DFT results

Crystal	Symmetry	System	Functional	Remark	Result
zincite (ZnO)	-	O-site vacancy (VO), charge 0, atom: O with 4 Zn at 1.96 to 1.98 Å, 5.2 Å from the defect	HSE06 ΔSCF on r2SCAN geometries	such values missed their lab check	core-level O 1s binding-energy shift (relative to the perfect crystal) 0.03 eV
Si(100)-(2×1) with two H atoms per dimer, one at each end	-	Si atom (in C3H9Si; bonded to 3 C, and to Si of the surface) of the adsorbed product of the step Si-H* + SiMe3(NMe2) → Si-SiMe3* + HNMe2, adsorption density 0.85 nm⁻²	PBEsol ΔSCF on r2SCAN+rVV10 geometries	its lab check passed, but had no case like this; the product may have lower forms	core-level Si 2p3/2 binding energy (from the vacuum level of the adsorbate-free surface, calibrated to one measured line) 104.53 eV; core-level Si 2p3/2 binding-energy shift (relative to the substrate's own line) 0.54 eV
one Zn atom on free-standing pristine monolayer 1H-NbS2	-	where it lands, in a periodic sheet of 48 atoms	rev-vdW-DF2	-	work function (on the atom's side) 5.65 eV
an isolated pair of neutral Ga and Re atoms	-	lowest electronic state found, positive if the Re end is positive	scalar-relativistic r2SCAN	-	dipole moment (0.35 Å apart) -1.43 D; dipole moment (0.4 Å apart) -0.14 D; dipole moment (0.45 Å apart) 1.04 D; dipole moment (0.5 Å apart) 2.78 D; dipole moment (0.6 Å apart) 5.40 D; dipole moment (0.7 Å apart) 4.73 D
amorphous indium zinc oxide with an atomic In:Zn ratio of 5:1	-	O atom (bonded to 4 In; 3.37 Å from the defect) at an O vacancy holding two H (charge +2; as one H on metal and a hydroxyl; the missing O was bonded to 3 In; nearest metals In at 2.1 Å, In at 2.1 Å, In at 2.3 Å, In at 3.4 Å and In at 3.6 Å)	HSE06 on r2SCAN geometries	such values missed their lab check; a learned potential made the glass; includes a lasting rearrangement of the glass	quadrupole coupling C_Q of ¹⁷O -3.13 MHz
W	#229	crystal surface cut parallel to the (5 5 -2) plane, off-cut from (110), not reconstructed	DFT-PBEsol	not checked against measurements	surface energy 3.90 J/m2
hydroxylated bixbyite In2O3(111), with 3.4 bridging OH per nm²	-	band of the Si-O stretch of O bonded to two In and Si (one mode per cell) at the reacting site after the step O-H* + SiMe3(NMe2) → O-SiMe3* + HNMe2, 1.8 nm² cell	r2SCAN+rVV10	such values missed their lab check in r2SCAN+rVV10; noisy force constants; the product may have lower forms	harmonic wavenumber 934 cm-1; harmonic wavenumber with D in place of H 920 cm-1
Cl interstitial in amorphous InGaZnO4 (cooling rate 3 K/ps)	-	where at net charge -1 it sits as a chloride ion forming a 2.47 Å Cl–Ga bond plus 2.79 Å and 2.81 Å Cl–Zn bonds, electron chemical potential at the CBM, referred to (1/2)Cl2	DFT-HSE06	a learned potential made the glass; not checked against measurements; one site in one model	formation energy (charge -1) -0.22 eV
amorphous In-Ga-Zn oxide (In:Ga:Zn = 1:2:1)	-	O atom (bonded to 2 In and 2 Ga at 1.93 to 2.33 Å), defect-free, quenched sample 3	HSE06 on r2SCAN geometries	such values missed their lab check; a learned potential made the glass; the sign means little, as η is near 1	quadrupole coupling C_Q of ¹⁷O 2.11 MHz
sapphire (Al2O3)	-	complex of a native O interstitial and a C-on-Al substitution (O_{i}–C_{Al}), charge +1, C1 symmetry, local vibrational mode: the highest of 4, mainly a stretch of O-C	DFT-r2SCAN	its lab check passed, but had no case like this	harmonic wavenumber 1132 cm-1; harmonic wavenumber (¹³C in place of ¹²C at the defect's C) 1100 cm-1; harmonic wavenumber (¹⁸O in place of ¹⁶O at an O 1.38 Å from the defect's C) 1124 cm-1
IrF6 on the (111) surface of iridium precovered with 5.8 fluorine atoms per nm²	-	slab area 1.03 × 10⁻¹⁴ cm² per cell	RPBE//rev-vdW-DF2	the same calculation in rev-vdW-DF2 missed its lab check on clean surfaces	adsorption energy (negative if bound) -0.77 eV; change in adsorption energy from the clean surface (positive if weaker) 0.44 eV
bare Ge(111), with adatoms and rest atoms (2×2)	-	surface Ge atom (bonded to 4 Ge; 2.0 Å below the surface's top heavy atom; one of 9 alike)	PBEsol ΔSCF on r2SCAN+rVV10 geometries	the real surface's full reconstruction is left out; a 3p hole stands in for the 3d one	core-level Ge 3d5/2 binding energy (from the vacuum level, calibrated to one measured line) 33.69 eV; core-level Ge 3d5/2 binding-energy shift (relative to the substrate's own line) -0.17 eV
HfO2 in the tetragonal P42/nmc phase with 9.38% lanthanum and 9.38% phosphorus substitution on the cation sublattice	-	zero pressure, one Hf26La3P3O64 SQS	DFT-PBEsol	the same calculation in r2SCAN+rVV10 missed its lab check; the tetragonal cell is distorted, and is tetragonal only on average	mean static permittivity (at fixed strain) 34.0; lowest principal static permittivity (at fixed strain) 26.9; middle principal static permittivity (at fixed strain) 31.0; highest principal static permittivity (at fixed strain) 44.0
α-quartz SiO2	P3221	interstitial As	DD-RSH-CAM	-	distance from the As atom to its nearest neighbour, O (charge +3) 1.66 Å; distance from the As atom to its nearest neighbour, O (charge +2) 1.94 Å; distance from the As atom to its nearest neighbour, O (charge +1) 1.97 Å; distance from the As atom to its nearest neighbour, O (charge 0) 1.78 Å; distance from the As atom to its nearest neighbour, O (charge -1) 1.88 Å; distance from the As atom to its nearest neighbour, Si (charge -2) 2.28 Å
4H-SiC	-	complex of H in an interstitial position and antisite Si on the C sublattice (H_{i}–Si_{C}), 4H polytype, charge 0, spin 1/2, on the hexagonal site of C, about Cs symmetry, nucleus: C with 4 Si at 1.87 to 1.89 Å, 3.61 Å from the atom with the most spin	PBEsol on HSE06 geometries	this charge is never the stable one	isotropic ¹³C hyperfine coupling a 39.6 MHz; axial ¹³C hyperfine coupling b (A∥ = a + 2b) 3.55 MHz; net spin on the atom (in its Voronoi cell) 0.040 electrons
beta-Si3N4	-	Ge-on-N substitution (GeN), charge 0, spin 1/2, on the N site with 3 Si at a mean 1.73 Å, about C3h symmetry, nucleus: Ge with 3 Si at 2.14 Å, part of the defect and with the most spin	DFT-HSE06	this charge is never the stable one; the isotropic part lacks core polarization	isotropic ⁷³Ge hyperfine coupling a -17.0 MHz; axial ⁷³Ge hyperfine coupling b (A∥ = a + 2b) -35.1 MHz
Mo2 N1	#141	W diffusion by exchange with a vacancy, on the Mo sublattice, in a pair with one Mo vacancy	DFT-r2SCAN	-	Bader charge of W (in the lowest state) 0.90 e; magnetic moment of W (in the lowest state) 0.0 μB; relaxation volume (in the lowest state) -1.6 Å³; shortest W-N distance (in the lowest state) 2.05 Å
Mo3 Si1	#223	interstitial O diffusion	PBEsol + harmonic transition-state theory on rescaled r2SCAN geometries and vibrations	not checked against measurements	log10 of the diffusivity in m²/s (100 °C) -16.9; log10 of the diffusivity in m²/s (400 °C) -12.3; log10 of the diffusivity in m²/s (800 °C) -10.2; activation energy of diffusion (Arrhenius slope at 400 °C) 0.76 eV; log10 of the diffusion prefactor D0 in m²/s (400 °C) -6.6
amorphous indium gallium zinc oxide with an atomic ratio of In:Ga:Zn = 1:1:2	-	Zn atom (neighbours O at 1.92, 1.99, 2.06 and 2.11 Å; H at 1.67 Å; nearest metal Zn at 2.82 Å; 1.67 Å from the defect) at interstitial H (charge 0; as H on metal; nearest metals Zn at 1.7 Å, Zn at 1.7 Å, Ga at 2.7 Å, Zn at 3.1 Å and In at 3.2 Å)	LAK on r2SCAN geometries	a learned potential made the glass; the structure isn't a minimum in HSE06; the isotropic part lacks core polarization; this form is never the stable one in HSE06	isotropic ⁶⁷Zn hyperfine coupling -50.5 MHz; principal ⁶⁷Zn hyperfine value (smallest in size) -38.9 MHz; principal ⁶⁷Zn hyperfine value (middle in size) -41.3 MHz; principal ⁶⁷Zn hyperfine value (largest in size) -71.4 MHz
the reaction CH2C(CH)OH* → CH2C(CH)O* + H* on Pt(111)	-	-	rev-vdW-DF2	this method missed its lab check	activation barrier from the adsorbed reactant 0.86 eV
the gas-phase dissociative ionization e⁻ + RuH2F → RuHF⁺ + H + 2 e⁻	-	-	CCSD(T)//ωB97X-D3(BJ)	not checked against measurements; a species has a lower, rearranged form	thermochemical threshold energy at 0 K 11.27 eV
non-polar orthorhombic Hf0.5Zr0.5O2 (space group Pbcn) doped with 6.25 cat.% Sc and charge-balanced by oxygen vacancies on 1.56% of oxygen sites	-	coherent with the (001) plane of the polar phase at -3% biaxial strain, in its own most stable orientation, one SQS supercell (Hf15Zr15Sc2O63)	HSE06 on r2SCAN+rVV10 geometries	not checked against measurements	highest filled level relative to the polar Pca21 film's (aligned at the anions) -0.43 eV; lowest empty level relative to the polar Pca21 film's (aligned at the anions) -0.19 eV
the reaction Ni(CO)4* → Ni(CO)3* + CO* on Al/Ni-terminated NiAl(110) precovered with 22.4 Ni per nm²	-	0.94 nm² cell	rev-vdW-DF2	-	Ni-C distance in the transition state (breaking bond) 2.62 Å; magnitude of the transition state's imaginary frequency (rigid slab) 126 cm-1; net Bader charge on the adsorbate in the transition state -1.12 e; zero-point correction to the forward barrier -0.02 eV
Al(CH3CH(CH2)CH3)I2 adspecies on the (111) surface of Al/Sc-terminated Al3Sc	-	-	rev-vdW-DF2	some starts fell apart, so it may be short-lived	shortest bond from adsorbate Al to surface Al 2.63 Å; shortest bond from adsorbate Al to surface Sc 3.17 Å; shortest bond from adsorbate I to surface Sc 3.02 Å; shortest bond from adsorbate I to surface Al 3.25 Å; Al-C bond length within the adsorbate 2.00 Å; longest C-C bond length within the adsorbate 1.54 Å
amorphous indium gallium oxide with an atomic In:Ga ratio of 3:1	-	O atom (bonded to 3 In and 1 Ga; 2.91 Å from the defect) (the lower in shift of 2 such) at an O vacancy holding one H (charge +1; as H on metal; the missing O was bonded to 3 In and 1 Ga; nearest metals In at 2.0 Å, In at 2.2 Å, In at 2.3 Å, Ga at 2.9 Å and In at 3.7 Å)	DFT-r2SCAN	not checked against measurements; a learned potential made the glass; without the cell's charged background, about 0.2 eV higher per unit of positive charge; with the core hole its sign may differ	initial-state O 1s binding-energy shift (relative to its element's mean in the defect-free film) 0.03 eV; initial-state O 1s binding-energy shift (relative to the same atom without the defect) 0.27 eV
NaCl-type Al0.75Sc0.25N with Si on 12.5% of cation sites, compensated by 4.17% cation-site vacancies	-	zero pressure, one Al28Sc12Si6N48 SQS	r2SCAN+rVV10	this method missed its lab check	energy relative to the wurtzite phase 197.6 meV per formula unit
zinc-blende CdS	F-43m	interstitial Co, with the pure elements as reservoirs	DFT-HSE06	a lower state may be missing; a hybrid suits this metal reservoir poorly; not checked against measurements	formation energy with Fermi level in mid gap -0.04 eV; most stable charge with Fermi level in mid gap 2 e; formation energy with Fermi level at valence band top (charge +2) -2.15 eV; formation energy with Fermi level at valence band top (charge +1) -0.70 eV
PbNb3S6	P63/mcm	r2SCAN structure	r2SCAN + Boltzmann transport with a constant relaxation time	this method missed its lab check on Hall coefficients for a constant mean free path; so anisotropic that a polycrystal's value can lie far from the mean; numerically unsure, as it hardly conducts in one direction	ordinary weak-field Hall coefficient at 295 K (negative if electron-like) (field along a) 4.98 ×10⁻¹⁰ m³/C; ordinary weak-field Hall coefficient at 295 K (negative if electron-like) (field along c) 14.7 ×10⁻¹⁰ m³/C; ordinary weak-field Hall coefficient at 295 K (negative if electron-like) (averaged over directions) 8.23 ×10⁻¹⁰ m³/C
amorphous indium zinc oxide with an atomic In:Zn ratio of 1:1	-	O atom (neighbours Zn at 1.91 Å (which has 5 O), In at 2.16 Å (6 O), In at 2.21 Å (6 O), In at 2.26 Å (6 O)), defect-free, melt-quenched sample 4, broadened by 1 eV, energy scale aligned to the experimental peak of ZnO	r2SCAN with half a core hole	not checked against measurements; a learned potential made the glass	peak cross-section of the O K-edge absorption (1st of 2 peaks) 0.94 Mb; peak cross-section of the O K-edge absorption (2nd of 2 peaks) 0.85 Mb
atomic H adsorbed on Si-terminated CoSi2(111) precovered with 4.0 (Cp) per nm²	-	slab area 1.49 × 10⁻¹⁴ cm² per cell	rev-vdW-DF2	-	shortest bond from adsorbate H to surface Co 1.52 Å; shortest bond from adsorbate H to surface Si 1.88 Å
gaseous GaF2I	-	name: difluoroiodogallium	PBE0-D3(BJ)//ωB97X-D3(BJ)	not checked against measurements; probably a little low, as the bonds to iodine come out too short	vertical electron affinity 0.77 eV; anion vertical detachment energy 3.10 eV
4H-SiC slab with SiO2-covered polar surfaces	-	C atom (bonded to 1 C at 1.47 Å and 3 Si at 1.83 to 1.92 Å; bonded to the added C; 3.4 Å into the 4H-SiC from the interface at the C face (000-1) of 4H-SiC) at interstitial C (charge -1; spin moment 1 μB; 2.2 Å into the 4H-SiC from the interface at the C face (000-1) of 4H-SiC) in a stack	PBEsol ΔSCF on HSE06 geometries	atoms' shifts narrowly missed their lab check; one small model of the interface; the mean of any spin-split line	core-level C 1s binding-energy shift (relative to the mean line inside the 4H-SiC without the defect) -0.31 eV